Compound, Symmetry, Case, Functional, Remark, Result
reaction RuCl2(CO)3* + H* → RuCl(CO)3* + HCl* on Ru/Si-terminated CsCl-type RuSi(110) precovered with 10.3 H per nm², -, cell cross-section 0.97 nm^2, harmonic transition-state theory on rev-vdW-DF2, "this method missed its lab check on clean surfaces' barriers; an adsorbed state may be short-lived; may be too fast, as any rise to the separated fragments isn't counted", "log10 of the forward rate constant in s⁻¹ at 200 °C, per site at unit coverages -0.9; log10 of the forward rate constant in s⁻¹ at 300 °C, per site at unit coverages 1.6; log10 of the forward rate constant in s⁻¹ at 400 °C, per site at unit coverages 3.4"
H3PO4-mediated Si–O bond scission in the SiO2 model cluster Si(OH)3-OSi(OH)3 in water, -, "2 added explicit waters, c(etchant) = 1 mol/L, along the associative path", ωB97M-V/C-PCM//B3LYP-D4, this method missed its lab check; the change with temperature is unreliable, log10 of the Eyring rate constant per bond (s⁻¹) at 80 °C and 1 M etchant 1.8; log10 of the Eyring rate constant per bond (s⁻¹) at 160 °C and 1 M etchant 2.0
"HfO2(-111) (monoclinic, hydroxylated, terminal OH 2.3/nm², bridging OH 2.3/nm²)", -, "band of the Hf-O stretch of OH bonded to Hf (mixed with the torsion of OH bonded to Hf; one mode per cell) at the reacting site before the step O-H* + InMe3 → O-InMe2* + CH4, supercell cross-section 1.3 nm²", PBEsol, -, mean internuclear distance r of the bonds taking part in the stretch 2.049 Å
Cl on O's site in amorphous InGaZnO4 (cooled at 270 K/ps), -, "at an O site originally bonded to Ga at 1.82 Å, In at 2.14 Å, In at 2.32 Å", HSE06 (relaxed in HSE06), a learned potential made the glass; not checked against measurements; one site in one model; one of its charges may have a lower form; includes a lasting rearrangement of the glass, (+/−) defect level below the bottom of the conduction band -0.47 eV
atomic N adsorbed on Mo(110) precovered with 2.3 (EtCp) per nm², -, 1.75 nm² cell, rev-vdW-DF2, -, minimum bond length from adsorbed-species nitrogen to surface molybdenum 1.95 Å
sapphire (Al2O3), -, "defect pair of Al-site Zn and Al-site Zn, charge +1, spin 3/2, about C1 symmetry, nucleus: Al with 6 O at 1.83 to 1.98 Å, 1.95 Å from the atom with the most spin", PBEsol on HSE06 geometries, the ground state is unsure; the isotropic part lacks core polarization, ²⁷Al isotropic hyperfine coupling constant -6.96 MHz; axial part b of the aluminum-27 hyperfine interaction (A∥ = A_iso + 2b) -0.16 MHz
OsAl, Pm-3m, "Au diffusion by exchange with a vacancy, Al-site species + V_Al pair, chemical-potential range cut off by elemental precipitation or spontaneous vacancies, stability against other compounds not imposed", r²SCAN, "this method missed its lab check; a lower, disordered structure isn't counted; an upper bound; diffusion in real samples may be far faster", "Ea for diffusion, equilibrium cv, Os-rich 5.81 eV; Ea for diffusion, equilibrium cv, Al-rich 6.69 eV"
"OH- and H-passivated Si(100)-2×1 (one of each per dimer, OH lining one side of the row and H the other)", -, "C atom (in C6H19AlN3; bonded to 3 H and N; C-N 1.48 Å; one of 2 alike) of reacted Al(NMe2)3 (turned into C6H19AlN3 (with H from the slab, on O)), coverage 0.85 × 10¹⁴ cm⁻²", HSE06 ΔSCF on r2SCAN+rVV10 geometries, "its lab check passed, but had no case like this; the surface is metastable, as it has a lower form; other products may be lower", "C 1s BE (vs. E_vac of the adsorbate-free surface, one-point calibration to experiment) 291.20 eV"
BiSbTe3, P2/m, "Sb-site Hf, ordered alloy", r2SCAN+rVV10 with HSE06 band edges, a further charge may be stable; this method missed its lab check, max. stable charge state q 1 e; q_min (lowest stable charge state) 0.00 e
amorphous Ta2O5 layer between (001)-oriented TiN electrodes with an additional 5.2 oxygen atoms per square nanometre, -, N atom (bonded to 6 Ti at 2.08 to 2.30 Å; 2.9 Å from the defect's centre; 2.1 Å into the electrode from the electrode's outer plane) at an N vacancy (in the electrode's outer plane) in a stack, PBEsol ΔSCF on r2SCAN geometries, atoms' shifts narrowly missed their lab check; one small model of the interface, "N 1s CLS vs. the same atom with the defect absent 0.22 eV; N 1s core-level shift in the initial-state approximation, with respect to the same atom in the absence of the defect 0.19 eV; screening part of the defect-induced N 1s core-level shift (same atom, with vs. without the defect) 0.03 eV"
pristine GaAs(001) c(4×4)β, -, "reaction CCl4(g) → CCl3* + Cl* (dissociative adsorption) at the two atoms of one dimer (bare As and bare As), dimer at the centre of its block, simulation cell of 1.28 nm²", transition-state theory on RPBE//r2SCAN+rVV10, r2SCAN+rVV10 missed its lab check on barriers; its electronic state is in doubt; the path was followed in a higher electronic state; the saddle may be that of another motion; this method's largest rise lies between other states, "log10(rate/s⁻¹) per free site from the gas at 1 Torr, 400 °C -8.1; log10(rate/s⁻¹) per free site from the gas at 1 Torr, 550 °C -6.0; log10(rate/s⁻¹) per free site from the gas at 1 Torr, 700 °C -4.5"
4H-SiC, -, "defect pair of C-site Cl and Si-site vanadium, 4H polytype, charge +2, spin 1, on the quasi-cubic site of C and the quasi-cubic site of Si, about C3v symmetry, nucleus: C with 4 Si at 1.87 to 1.89 Å, 4.02 Å from the atom with the most spin, mean of 6 alike", HSE06, -, principal ¹³C hyperfine coupling constant of smallest magnitude 2.51 MHz; intermediate-magnitude principal value of the ¹³C hyperfine tensor 2.65 MHz; largest-magnitude principal value of the ¹³C hyperfine tensor 4.14 MHz; core-polarization contribution to the ¹³C isotropic hyperfine coupling constant -0.26 MHz
"monoclinic ZrO2 (P21/c) alloyed with Ge and Ce at 3.12% and 3.12% of the metal sites, respectively", -, "relaxed lattice parameters and positions (zero stress), one Zr30GeCeO64 SQS, no configurational averaging", r2SCAN+rVV10, -, average effective coordination number of Ge 5.6; average bond length lav of Ge 1.929 Å; average effective coordination number of Zr 6.6; average bond length lav of Zr 2.138 Å; average effective coordination number of Ce 6.6; average bond length lav of Ce 2.245 Å
TiO2, P42/mnm, "rutile-type structure, in tension along [100], other stresses relaxed", r²SCAN, past the first instability in r2SCAN, shortest Ti–O bond length at peak stress among bonds present in the unstrained crystal 1.92 Å; maximum Ti–O bond length at peak stress (bonds as defined in the unstrained crystal) 2.33 Å
an S vacancy with added Cl near the interface of amorphous SiO2 on monolayer MoS2, -, 1.5 Å into the monolayer MoS2 from interface 1, HISS, one site in one model; a broken-symmetry spin state; not checked against measurements, energy required to remove the Cl atom to a free neutral atom at fixed defect charge -1 2.48 eV
pristine cobalt (0001) substrate, -, "surface Co atom (bonded to 9 Co, and to C of the adsorbate; 0.2 Å above the adsorbate-free surface's top heavy atom) beside intact adsorbed MgCp2, coverage 1.19 × 10¹⁴ cm⁻²", PBEsol ΔSCF on r2SCAN+rVV10 geometries, "its lab check passed, but had no case like this; partly dissociated, with a bond stretched by over 18%; its calibration, in a metal, may not carry over; at best metastable, as a reacted form is lower; about the mean of a spin-split line", Co 2p3/2 core-level binding energy relative to EF (calibrated against one experimental peak) 778.14 eV
SiGe (F-43m) with S on 6.25% of the Si sites (1.5×10²¹ cm⁻³), -, "ordered alloy, periodic array of neutral dopants, at the undoped r2SCAN lattice, site symmetry -43m, no spin-orbit coupling", LAK on r2SCAN geometries, "not checked against measurements; another form is close in energy, and other methods may prefer it; its carriers are neither clearly free nor bound", "VBM energy of the doped crystal relative to the pristine VBM, after alignment at the host cores -0.195 eV; fraction of spectral weight preserved at the valence band edge 91 %; sulfur character of the valence band edge 3.2 %"
gaseous Sr(hmds)2(tmeda), -, "from the solid, SG C2/c, 2 formula units in the primitive cell", rev-vdW-DF2, -, electric dipole moment 8.54 D; average length of the Sr–N bonds 2.604 Å
a free-standing (100) film of 6 cation layers cut from polar orthorhombic (Pca21) HfO2, -, "polar axis c, 1×2 cell, bare, doped with 1 Ba for Hf and 1 O vacancy per 51 Å² cell, dopants in the second cation layer", PBEsol on r2SCAN+rVV10 geometries, the same calculation in r2SCAN+rVV10 missed its lab check; includes a lasting rearrangement of the host, "barium segregation energy from the film interior, negative if favorable -0.813 eV per Ba"
monoclinic ZrO2, -, "Zr-site Sr, charge -1, spin 1/2, about C1 symmetry, nucleus: Sr with 7 O at 2.29 to 2.49 Å, part of the defect, 2.38 Å from the atom with the most spin", DD-PBE0 on HSE06 geometries, "this charge is never the stable one; the sign means little, as η is near 1", ⁸⁷Sr QCC (eQV_zz/h) 71.2 MHz
aqueous [Cu(H3SiO4)2(H2O)4]/[Cu(H3SiO4)2]⁻ couple with release of 4 H2O, -, "ligand, in any protonation state: silicate", r2SCAN-D4/SMD//B3LYP-D4 with no outer waters and a literature proton hydration energy, the same calculation in ωB97M-V/SMD missed its lab check; the method's mean absolute error on like measurements is 0.26 V, standard half-cell reduction potential versus SHE 0.29 V
the reaction SiCl* + H* → HCl* + Si* on Si/Ti-terminated Ti5Si3(0001), -, -, harmonic transition-state theory on r2SCAN+rVV10//rev-vdW-DF2, "the same calculation in rev-vdW-DF2 missed its lab check on barriers; run without spin, with rev-vdW-DF2's change with spin added; the program warned about an electronic state; only an estimate, as no saddle converged", "log10 of the forward rate constant in s⁻¹ at 200 °C, per site at unit coverages -11.9; log10 of the forward rate constant in s⁻¹ at 300 °C, per site at unit coverages -7.6; log10 of the forward rate constant in s⁻¹ at 400 °C, per site at unit coverages -4.5; log10 of the reverse rate constant in s⁻¹ at 300 °C, per site at unit coverages 11.7"
aqueous cleavage of the Sn-O bond of Sn(CH3)(OH)2-OSn(OH)2CH3 (a cluster model of a tin-oxo resist) by HF2⁻ with NH4⁺, -, "via initial addition of the incoming ligand to the metal, 1 M etchant as a preformed complex, 3 added explicit waters", B3LYP-D4/C-PCM, "this method missed its lab check; the metal has fewer neighbors than in many solids, so may react far more easily than its film; the metal may hold too few waters; ωB97M-V's barriers on metals are below measured ones; forms with a further bridge, which can be much lower, were left out", free energy rise between the two structures that determine the ωB97M-V barrier (25 °C) 27.7 kJ mol⁻¹
O vacancy in the interfacial region of orthorhombic Hf0.5Zr0.5O2(100) on amorphous Al2O3, -, "depth 3.3 Å into o-Hf0.5Zr0.5O2 measured from interface 1, 1 Hf + 2 Zr coordination", HSE06, one site in one model; this method missed its lab check, +1/0 trap level above the valence band edge of amorphous Al2O3 4.02 eV; (+1/0) charge transition level below the CBM of amorphous Al2O3 1.42 eV; thermodynamic transition level (0/-2) with respect to the valence band maximum of orthorhombic Hf0.5Zr0.5O2 5.18 eV; ε(0/-2) below the CBM of orthorhombic Hf0.5Zr0.5O2 0.39 eV; 0/-2 trap level above the valence band edge of amorphous Al2O3 4.92 eV; (0/-2) charge transition level below the CBM of amorphous Al2O3 0.52 eV
"Ge(111), with one H on each top Ge atom", -, "etch step (*Ge)GeH2(OH) + H2O(g) → *GeH + GeH2(OH)2(g) (H2O breaking the last Ge-Ge back bond), 1.25 nm² cell", r2SCAN+rVV10, so low a frequency is only rough, ν_imag(TS) (lower bound) 117 cm⁻¹
a-Ga2O3, -, "O atom (bonded to 3 Ga at 1.83 to 2.00 Å), defect-free, melt-quenched sample 8", HSE06 on r2SCAN geometries, such values missed their lab check; a learned potential made the glass, ¹⁷O QCC (C_Q) 5.72 MHz
amorphous In-Ga oxide (In:Ga = 3:1), -, "O atom (bonded to 4 In; 2.93 Å from the defect) at an O vacancy holding one H (charge +1; as H on metal; the missing O was bonded to 4 In; nearest metals In at 2.2 Å, In at 2.3 Å, In at 2.3 Å, In at 2.4 Å and In at 3.6 Å)", r²SCAN, "not checked against measurements; a learned potential made the glass; without the cell's charged background, about 0.2 eV higher per unit of positive charge; with the core hole its sign may differ", "O 1s binding energy shift in the initial-state approximation, relative to the O mean in the pristine film 0.23 eV; initial-state O 1s core-level shift (CLS) from the same atom's binding energy in the pristine structure 0.09 eV"
amorphous oxide of In and Zn in the atomic ratio 2:1, -, "O atom (bonded to 4 In; 3.09 Å from the defect) at an O vacancy (charge +2; the missing O was bonded to 3 In and 1 Zn; nearest metals In at 2.3 Å, In at 2.3 Å, In at 2.6 Å, Zn at 2.7 Å and In at 3.3 Å)", LAK on r2SCAN geometries, such values missed their lab check; a learned potential made the glass; includes a lasting rearrangement of the glass, ¹⁷O QCC (C_Q) 2.24 MHz
amorphous SiO2 with 1.4 free OH per nm², -, "etch step (*O)3Si(OH) + H2O(g) → (*O)2Si(OH)2 + *OH (H2O breaking the Si-O back bond), at the Si that starts bonded to O at 1.62, O at 1.63, O at 1.65 and O at 1.66 Å, whose 1.66 Å bond breaks, 1.45 nm² cell", transition-state theory on r2SCAN+rVV10, "this method missed its lab check on barriers; one patch of a glass that a learned potential made; one site of one small amorphous model; the surface is metastable, as it has a lower form", log10(r/s⁻¹) for barrier crossing per vacant site from the gas at 1 Torr and 250 °C 3.0; log10(r/s⁻¹) for barrier crossing per vacant site from the gas at 1 Torr and 600 °C 2.6; log10 of the rate constant in s⁻¹ for reaction from the adsorbed state at 25 °C 2.1; log10 of the rate constant in s⁻¹ for reaction from the adsorbed state at 250 °C 6.3; log10 of the rate constant in s⁻¹ for reaction from the adsorbed state at 600 °C 8.6
clean β-Si3N4(0001) surface, -, "band of the rock of CH3 bonded to C (mixed with the rock of CH3 bonded to N; rock of CH2 bonded to C and N; the highest in wavenumber of 3 such; 2 modes per cell) at the reacting site after the step Hf(NEtMe)4 → Hf(NEtMe)3* + NEtMe*, supercell cross-section 1.5 nm²", PBEsol, such values missed their lab check in r2SCAN+rVV10; the product may have lower forms, intensity-weighted centroid of the harmonic frequencies 1178 cm⁻¹
the gas-phase protolysis Sn(OH)Cl + H2O → Sn(OH)2 + HCl, -, -, r2SCAN-D4//ωB97X-D3(BJ), -, H(products) − H(reactants) at 298 K 63.3 kJ mol⁻¹
Ir(hfac)(CO)2 adsorbed on Ir(211) precovered with 5.5 O per nm², -, "1.82 nm² cell, hfac: hexafluoroacetylacetonate", RPBE//rev-vdW-DF2, "the same calculation in rev-vdW-DF2 missed its lab check on clean surfaces; the layer rearranges into a higher form than its reference, and a lower one may exist; the search may have missed a lower arrangement of the layer", chemisorption or physisorption energy (negative if bound) 1.43 eV